First-principles data

As DB (backed by 2 Ga + 1 In) near the Al2O3/In0.5Ga0.5As(110) interface, 0.6 Å into the In0.5Ga0.5As from interface 1, the upper (110) face of In0.5Ga0.5As against Al2O3
functional: DFT-HSE06
remark: one site in one model; the defect moves or rebonds away from this site; a charge may be bound only by the small cell; this method failed its lab check on Si and SiC; includes rebonding
vertical trap level above EV of In0.5Ga0.5As, charge state 0 → -1: 0.63 eV
reorganization energy in the final charge state, q = 0 → -1: 0.62 eV
ΔQ (0/-1): 12.8 amu^½ Å